Simulation summary

crystal & system & method & remark & result \\
\hline
cleavage of the Si–H bond in the Si(GeH3)2F–H cluster model of SiGe by HF2⁻ in aqueous solution & associative pathway, 3 additional explicit waters, etchant concentration 1 mol/L & r2SCAN-D4/SMD//B3LYP-D4 & this method missed its lab check & ΔG(separated reactants → reactant complex) at 25 °C 22.7 kJ/mol; ΔG of the first intermediate (adduct) vs. separated reactants at 25 °C 14.0 kJ/mol; G(TS2) − G(separated reactants) for the Si–F bond-forming and H-transfer step at 25 °C 43.1 kJ/mol; G_rel of intermediate 2 (adduct, 25 °C, reference: reactants at infinite separation) 35.6 kJ/mol; Gibbs energy of the third transition state relative to the separated reactants (Si-H breaks and H transfer, 25 °C) 34.3 kJ/mol; ΔG of the product complex vs. separated reactants (25 °C) -87.2 kJ/mol \\
aqueous-phase Si–H bond breaking induced by F⁻ in the SiH(SiH3)2–H cluster representing Si & 1 further explicit water, etchant at 1 mol/L, associative path & ωB97M-V/SMD//B3LYP-D4 & this method missed its lab check; with so few waters the separated reactants lie too high, so the etchant seems too reactive & ΔG(separated reactants → reactant complex) at 25 °C 17.3 kJ/mol; Gibbs energy of activation Δ‡G for TS1 measured from the isolated reactants (formation of the Si-F bond, 25 °C) 24.8 kJ/mol; ΔG of the adduct intermediate with respect to the separate reactants at 25 °C 9.7 kJ/mol; ΔG‡ of TS2 (Si–H scission with H transfer, 25 °C) measured from the separated reactants 72.1 kJ/mol; ΔG of the product complex vs. separated reactants (25 °C) -39.0 kJ/mol \\
splitting of the Ge-Ge bond by HF under aqueous conditions in the Ge(OH)3-GeH3 cluster representing germanium & associative pathway, 3 additional explicit waters, etchant concentration 1 mol/L & ωB97M-V/C-PCM//B3LYP-D4 & this method missed its lab check & ΔG(separated reactants → reactant complex) at 25 °C 16.3 kJ/mol; ΔG of the first intermediate (adduct) vs. separated reactants at 25 °C 42.9 kJ/mol; Gibbs free energy of the second intermediate (bond cleaved, new group on the central atom) relative to the separated reactants at 25 °C 162.5 kJ/mol; ΔG of the product complex vs. separated reactants (25 °C) 19.4 kJ/mol \\
the aqueous cleavage of the Si-O bond of SiF2-O in the ring SiF2O(SiH2O)4 (a cluster model of SiO2) by water (helped by H3PO4) & 3 further explicit waters, etchant at 1 mol/L, associative path & LC-ωPBE-D3(BJ)/SMD//B3LYP-D4 & this method missed its lab check & ΔG(separated reactants → reactant complex) at 25 °C 20.8 kJ/mol; ΔG at 25 °C from the separated reactants to the first transition state (Si–O bond formation with hydrogen transfer) 45.9 kJ/mol; ΔG of the first intermediate (adduct) vs. separated reactants at 25 °C 39.7 kJ/mol; G_rel of intermediate 2 (adduct, 25 °C, reference: reactants at infinite separation) 38.6 kJ/mol; ΔG(separated reactants → Si-O cleavage TS3) at 25 °C 57.8 kJ/mol; ΔG of the product complex vs. separated reactants (25 °C) 19.6 kJ/mol \\
ethylenediamine-assisted hydrolysis of the Si–O bond in the low-k organosilicate cluster model Si(CH3)(OH)2–OSiH3 in aqueous solution & associative pathway, 3 additional explicit waters, etchant concentration 1 mol/L & r2SCAN-D4/SMD//B3LYP-D4 & this method missed its lab check & ΔG(separated reactants → reactant complex) at 25 °C -6.0 kJ/mol; free energy of activation from the separated reactants to the first transition state at 25 °C (Si–O bond formation with 2 hydrogen transfers) 44.2 kJ/mol; ΔG of the adduct intermediate with respect to the separate reactants at 25 °C 39.7 kJ/mol; ΔG‡(TS2) with respect to the separated reactants for Si–O bond scission at 25 °C 55.7 kJ/mol; ΔG of the product complex vs. separated reactants (25 °C) -4.1 kJ/mol \\
the aqueous cleavage of the Si-C bond of Si(OH)3-CH2Cl (a cluster model of a low-k film, as made or after a plasma) by HF & 3 further explicit waters, etchant at 1 mol/L, associative path & ωB97M-V/SMD//B3LYP-D4 & this method missed its lab check & ΔG(separated reactants → reactant complex) at 25 °C 17.3 kJ/mol; free energy of activation from the separated reactants to the first transition state at 25 °C (Si–F bond formation with 2 hydrogen transfers) 57.2 kJ/mol; ΔG of the adduct intermediate with respect to the separate reactants at 25 °C 41.7 kJ/mol; G(TS2) − ΣG(isolated reactants) for Si–C breaking with 2 H transfers at 25 °C 146.8 kJ/mol; ΔG of the product complex vs. separated reactants (25 °C) -103.7 kJ/mol \\
the aqueous oxidation of the Si-Si bond of Si(SiH3)2F-SiH3 (a cluster model of silicon) by HO2⁻ & 3 further explicit waters, etchant at 1 mol/L, multistep oxidation & ωB97M-V/SMD//B3LYP-D4 & this method missed its lab check & ΔG(separated reactants → reactant complex) at 25 °C 19.0 kJ/mol; ΔG of the first intermediate (adduct) vs. separated reactants at 25 °C 13.9 kJ/mol; Gibbs energy of the second transition state relative to the separated reactants (Si-O forms and Si-O breaks, 25 °C) 18.9 kJ/mol; Gibbs energy of the second intermediate relative to the separated reactants (with the bond whole, 25 °C) 9.5 kJ/mol; Gibbs energy of the third transition state relative to the separated reactants (Si-O forms and Si-O breaks, 25 °C) 16.0 kJ/mol; Gibbs free energy of the third intermediate (adduct) relative to the separated reactants at 25 °C -32.4 kJ/mol \\
the aqueous cleavage of the In-O bond of In(OH)2(H2O)-OGa(OH)2(H2O) (a cluster model of an oxide of In, Ga, Zn or Sn, such as IGZO or ITO) by oxalic acid & 3 further explicit waters, etchant at 1 mol/L, a path on which the metal first binds the new group & ωB97M-V/SMD//B3LYP-D4 & this method missed its lab check; includes the metal's uptake of water; the metal may hold too few waters; forms with a further bridge, which can be much lower, were left out & ΔG(separated reactants → reactant complex) at 25 °C -8.7 kJ/mol; Gibbs energy of activation Δ‡G for TS1 measured from the isolated reactants (formation of the In-O bond, 25 °C) 12.5 kJ/mol; G(first intermediate) − G(separated reactants) at 25 °C (intermediate with the bond intact and a new non-water group on the metal) -48.1 kJ/mol; second-intermediate free energy referenced to the free reactants (bond not yet broken, entering group other than water bonded to the metal, 25 °C) -110.2 kJ/mol; ΔG(separated reactants → In-O cleavage TS3) at 25 °C -38.4 kJ/mol; ΔG of the product complex vs. separated reactants (25 °C) -72.9 kJ/mol \\
solution-phase oxidation by HO2⁻ of the Ge–Si linkage in Ge(SiH3)3–SiH3 (a cluster mimicking SiGe, with water as solvent) & 3 extra explicit H2O, [etchant] = 1 M, multistep oxidation pathway & ωB97M-V/C-PCM//B3LYP-D4 & this method missed its lab check & ΔG(separated reactants → reactant complex) at 25 °C 24.9 kJ/mol; free energy at 25 °C of the 1st intermediate, before bond scission, taking the separated reactants as zero -10.6 kJ/mol; Gibbs free energy of the second intermediate (bond cleaved, nothing in its place) relative to the separated reactants at 25 °C -13.3 kJ/mol; Gibbs energy of the third transition state relative to the separated reactants (Ge-O forms and O-O breaks, 25 °C) 24.6 kJ/mol; ΔG of the product complex vs. separated reactants (25 °C) -397.1 kJ/mol \\
the aqueous cleavage of the Si-Si bond of SiHF-Si on an edge of a ten-atom cage cut from silicon and capped with H, as on a (100) face (a cluster model of silicon) by water & 3 further explicit waters, in pure water, associative path & r2SCAN-D4/SMD//B3LYP-D4 & this method missed its lab check & ΔG(separated reactants → reactant complex) at 25 °C 25.8 kJ/mol; free energy of activation from the separated reactants to the first transition state at 25 °C (Si–O bond formation with 2 hydrogen transfers) 57.6 kJ/mol; ΔG of the first intermediate (adduct) vs. separated reactants at 25 °C 51.1 kJ/mol; free energy of the Si–Si cleavage transition state TS2 at 25 °C relative to the reactants at infinite separation 71.6 kJ/mol; Gibbs free energy of the second intermediate (bond cleaved, new group on the central atom) relative to the separated reactants at 25 °C 57.9 kJ/mol; Gibbs free energy change at 25 °C from the separated reactants to the third transition state (2 H transfers) 52.7 kJ/mol \\
the aqueous cleavage of the Ga-As bond of Ga(OH)2(H2O)-AsH2 (a cluster model of GaAs) by OH⁻ & no further explicit waters, etchant at 1 mol/L, hydrolysis & DLPNO-CCSD(T)/CBS//B3LYP-D4 plus ωB97M-V/SMD solvation & this method missed its lab check; includes the metal's uptake of water; the metal may hold too few waters; with so few waters the separated reactants lie too high, so the etchant seems too reactive & ΔG(separated reactants → reactant complex) at 25 °C -89.4 kJ/mol; free energy of TS1 (forming Ga-O, breaking Ga-As) relative to isolated reactants at 25 °C 3.5 kJ/mol; Gibbs energy of the intermediate relative to the separated reactants (with the bond broken and no new group other than water on the metal, 25 °C) -15.9 kJ/mol; ΔG of the product complex vs. separated reactants (25 °C) -92.4 kJ/mol \\
breaking of the silicon–oxygen bond of SiF3-OSi(OH)3, a cluster mimicking SiO2, by the F⁻ anion with the NH4⁺ cation in water & 3 extra explicit H2O, [preassociated etchant] = 1 M, associative mechanism & PBE0-D3(BJ)/SMD//B3LYP-D4 & this method missed its lab check & ΔG(separated reactants → reactant complex) at 25 °C 5.1 kJ/mol; Gibbs energy of activation Δ‡G for TS1 measured from the isolated reactants (formation of the Si-F bond, 25 °C) 13.5 kJ/mol; ΔG of the first intermediate (adduct) vs. separated reactants at 25 °C -35.5 kJ/mol; Gibbs energy at 25 °C of the second transition state, where the silicon–oxygen bond forms, referenced to infinitely separated reactants -7.9 kJ/mol; G_rel of intermediate 2 (adduct, 25 °C, reference: reactants at infinite separation) -22.3 kJ/mol; Gibbs free energy of the third intermediate (adduct) relative to the separated reactants at 25 °C 7.0 kJ/mol \\
reaction of HCl with Ga(OH)2(H2O)–NH2 (model compound for GaN) that cleaves the Ga–N linkage in aqueous solution & 3 extra explicit H2O, [preassociated etchant] = 1 M, via initial coordination of the entering group to the metal & PBE0-D3(BJ)/SMD//B3LYP-D4 & this method missed its lab check; includes the metal's uptake of water; the metal may hold too few waters & ΔG(separated reactants → reactant complex) at 25 °C -22.5 kJ/mol; Gibbs energy of activation Δ‡G for TS1 measured from the isolated reactants (formation of the Ga-Cl bond, 25 °C) -12.0 kJ/mol; free energy at 25 °C of the intermediate with the bond unbroken and a new non-aqua ligand on the metal centre, relative to the isolated reactants -34.7 kJ/mol; ΔG‡(TS2) with respect to the separated reactants for Ga–N bond scission at 25 °C 8.2 kJ/mol; ΔG of the product complex vs. separated reactants (25 °C) -40.4 kJ/mol \\
aqueous oxidation of the Si-Si bond of Si(SiH3)F2-SiH3 (a cluster model of silicon) by H2O2 with H3O⁺ & 3 extra waters included explicitly, relative to the preassociated etchant at 1 M, multistep oxidation path & LC-ωPBE-D3(BJ)/SMD//B3LYP-D4 & this method missed its lab check & ΔG(separated reactants → reactant complex) at 25 °C 23.9 kJ/mol; ΔG of the adduct intermediate with respect to the separate reactants at 25 °C 51.5 kJ/mol; Gibbs free energy of TS2 (Si–O formation, Si–Si and O–O cleavage, H transfer) relative to the separated reactants at 25 °C 93.8 kJ/mol; ΔG of the product complex vs. separated reactants (25 °C) -527.2 kJ/mol \\
the aqueous cleavage of the Ge-O bond of GeCl(OH)2-OGeH3 (a cluster model of GeO2) by HCl & 3 further explicit waters, etchant at 1 mol/L, its parts already together, associative path & ωB97M-V/C-PCM//B3LYP-D4 & this method missed its lab check & ΔG(separated reactants → reactant complex) at 25 °C 26.5 kJ/mol; Gibbs energy of activation Δ‡G for TS1 measured from the isolated reactants (formation of the Ge-Cl bond, 25 °C) 29.1 kJ/mol; ΔG of the first intermediate (adduct) vs. separated reactants at 25 °C 23.6 kJ/mol; G_rel of intermediate 2 (adduct, 25 °C, reference: reactants at infinite separation) 9.1 kJ/mol; ΔG(separated reactants → Ge-O cleavage TS3) at 25 °C 22.8 kJ/mol; ΔG of the product complex vs. separated reactants (25 °C) 14.3 kJ/mol \\
aqueous oxidation of the Si-Si bond of SiH2-SiH2 in the ring SiH2(SiH2)3 (a cluster model of amorphous silicon) by H2O2 & one-step oxidation, [etchant] = 1 M, 3 extra explicit H2O & PBE0-D3(BJ)/SMD//B3LYP-D4 & this method missed its lab check & ΔG(separated reactants → reactant complex) at 25 °C 30.3 kJ/mol; Gibbs energy of the transition state relative to the separated reactants (2 Si-O bonds form, Si-Si breaks, O-O breaks and 3 H transfers, 25 °C) 99.4 kJ/mol; ΔG of the product complex vs. separated reactants (25 °C) -483.8 kJ/mol \\
aqueous cleavage of the Si-O bond of Si(OH)2-O in the ring Si(OH)2O(SiH2O)2 (a cluster model of strained SiO2) by HF with H3O⁺ & 3 extra explicit H2O, [preassociated etchant] = 1 M, associative mechanism & PBE0-D3(BJ)/SMD//B3LYP-D4 & this method missed its lab check & ΔG(separated reactants → reactant complex) at 25 °C 24.4 kJ/mol; ΔG at 25 °C from the separated reactants to the first transition state (Si–F bond formation with hydrogen transfer) 65.1 kJ/mol; ΔG of the first intermediate (adduct) vs. separated reactants at 25 °C 49.7 kJ/mol; Gibbs free energy of the second transition state (H transfer) relative to the separated reactants at 25 °C 52.8 kJ/mol; G_rel of intermediate 2 (adduct, 25 °C, reference: reactants at infinite separation) 47.8 kJ/mol; ΔG of the product complex vs. separated reactants (25 °C) -4.3 kJ/mol \\
HF2⁻-mediated Ga–N bond breaking in aqueous [Ga(OH)3–NH2]⁻ (cluster model for GaN under alkaline conditions) & microsolvated by 3 extra waters, 1 mol/L etchant, metal binds the entering ligand first & LC-ωPBE-D3(BJ)/SMD//B3LYP-D4 & this method missed its lab check; continuum solvation is poor at so high a charge; includes the metal's uptake of water; the metal may hold too few waters & ΔG(separated reactants → reactant complex) at 25 °C -32.9 kJ/mol; Gibbs energy of activation Δ‡G for TS1 measured from the isolated reactants (formation of the Ga-F bond, 25 °C) -16.7 kJ/mol; free energy at 25 °C of the intermediate with the bond unbroken and a new non-aqua ligand on the metal centre, relative to the isolated reactants -42.5 kJ/mol; ΔG‡(TS2) with respect to the separated reactants for Ga–N bond scission at 25 °C -25.1 kJ/mol; ΔG of the product complex vs. separated reactants (25 °C) -34.2 kJ/mol \\
the aqueous cleavage of the Zr-N bond of Zr(OH)3-NHZr(OH)3 (a cluster model of the oxidised surface of a nitride of Zr) by HF with H3O⁺ & 3 further explicit waters, etchant at 1 mol/L, its parts already together, a path on which the metal first binds the new group & ωB97M-V/C-PCM//B3LYP-D4 & this method missed its lab check; includes the metal's uptake of water; the metal may hold too few waters; forms with a further bridge, which can be much lower, were left out & ΔG(separated reactants → reactant complex) at 25 °C -223.7 kJ/mol; Gibbs energy of activation Δ‡G for TS1 measured from the isolated reactants (formation of the Zr-F bond, 25 °C) -212.5 kJ/mol; free energy at 25 °C of the intermediate with the bond unbroken and a new non-aqua ligand on the metal centre, relative to the isolated reactants -275.0 kJ/mol; ΔG of the product complex vs. separated reactants (25 °C) -342.5 kJ/mol \\
aqueous cleavage of the Ge-Si bond of Ge(OSiH3)(SiH3)2-SiH3 (a cluster model of SiGe under its native oxide) by HF & 1 M etchant, +3 explicit H2O, direct reaction, no adduct formed & ωB97M-V/C-PCM//B3LYP-D4 & this method missed its lab check & ΔG(separated reactants → reactant complex) at 25 °C 34.2 kJ/mol; ΔG‡ relative to separated reactants (Ge–F forming, Ge–Si breaking, 3 H transfers, 25 °C) 164.9 kJ/mol; ΔG of the product complex vs. separated reactants (25 °C) -2.6 kJ/mol \\
Si–O bond-breaking reaction of the SiO2 model cluster Si(OSiH3)(OH)2-OSiH3 with HF and HCl in water & 3 extra explicit H2O, [preassociated etchant] = 1 M, associative mechanism & PBE0-D3(BJ)/SMD//B3LYP-D4 & this method missed its lab check & ΔG(separated reactants → reactant complex) at 25 °C 11.1 kJ/mol; free energy of activation from the separated reactants to the first transition state at 25 °C (Si–F bond formation with 3 hydrogen transfers) 65.2 kJ/mol; ΔG of the first intermediate (adduct) vs. separated reactants at 25 °C 29.4 kJ/mol; G_rel of intermediate 2 (adduct, 25 °C, reference: reactants at infinite separation) 45.4 kJ/mol; Gibbs free energy of the third intermediate (adduct) relative to the separated reactants at 25 °C 40.3 kJ/mol; fourth transition-state free energy with respect to infinitely separated reactants (silicon–oxygen bond cleavage, 25 °C) 42.4 kJ/mol \\
Si-H scission by F⁻(aq) (SiGe model cluster: Si(GeH3)2(OH)-H) & associative pathway, 3 additional explicit waters, etchant concentration 1 mol/L & ωB97M-V/SMD//B3LYP-D4 & this method missed its lab check & ΔG(separated reactants → reactant complex) at 25 °C 19.2 kJ/mol; Gibbs energy of activation Δ‡G for TS1 measured from the isolated reactants (formation of the Si-F bond, 25 °C) 37.1 kJ/mol; ΔG of the first intermediate (adduct) vs. separated reactants at 25 °C 26.5 kJ/mol; Gibbs free energy of the second intermediate (bond cleaved, new group on the central atom) relative to the separated reactants at 25 °C 87.0 kJ/mol; ΔG of the product complex vs. separated reactants (25 °C) -44.3 kJ/mol \\
Ge–Ge oxidation by H2O2(aq) in the GeF3-GeH3 cluster model of Ge & 3 extra explicit H2O, [etchant] = 1 M, multistep oxidation pathway & PBE0-D3(BJ)/SMD//B3LYP-D4 & this method missed its lab check & ΔG(separated reactants → reactant complex) at 25 °C 26.9 kJ/mol; Gibbs energy of activation Δ‡G at 25 °C for step 1 (germanium–oxygen bond formation, germanium–germanium bond cleavage and hydrogen transfer) referenced to the separated reactants 41.0 kJ/mol; Gibbs energy of the first intermediate relative to the separated reactants (with the bond broken and nothing in its place, 25 °C) 24.1 kJ/mol; Gibbs free energy of the second intermediate (bond cleaved, nothing in its place) relative to the separated reactants at 25 °C 34.1 kJ/mol; Gibbs energy of the third intermediate relative to the separated reactants (with the bond broken and nothing in its place, 25 °C) 25.5 kJ/mol; Gibbs energy of the fourth transition state relative to the separated reactants (Ge-O forms, O-O breaks and H transfer, 25 °C) 82.8 kJ/mol \\
the aqueous cleavage of the Si-Si bond of SiH(GeH3)2-SiH3 (a cluster model of SiGe) by F⁻ & 3 further explicit waters, etchant at 1 mol/L, associative path & PBE0-D3(BJ)/SMD//B3LYP-D4 & this method missed its lab check & ΔG(separated reactants → reactant complex) at 25 °C 36.5 kJ/mol; ΔG of the first intermediate (adduct) vs. separated reactants at 25 °C 56.2 kJ/mol; Gibbs free energy of the second intermediate (bond cleaved, new group on the central atom) relative to the separated reactants at 25 °C 115.3 kJ/mol; ΔG(TS3) vs. separated reactants (Si–O formation, H transfer, 25 °C) 122.5 kJ/mol; ΔG of the product complex vs. separated reactants (25 °C) 4.7 kJ/mol \\